Computed values

Task: estimate the r2SCAN meta-GGA result for recoil-free γ-ray resonance absorption by tin-119 in La2Au6Sn [P-3m1].
Answer: isomer shift against CaSnO3 or SnO2 (Sn) 1.81 mm/s, quadrupole splitting (Sn) -0.71 mm/s, field gradient Vzz (Sn) 8.51 ×10²¹ V/m² and field gradient's asymmetry (Sn) 0.00